First-principles data

* Ba1 Bi2 Ca2 (P-3m1): r2SCAN+rVV10 mean atomic volume 40.1 Å^3/atom
* Br1 Cl1 Nb1 O1 (C2): vdW-DF-cx mean atomic volume 21.6 Å^3/atom
* Al6 Ba1 Ni2 Zn3 (P6/mmm): PBEsol mean atomic volume 17.3 Å^3/atom
* RaV2N4 (I4/mmm): r2SCAN mean atomic volume 14.8 Å^3/atom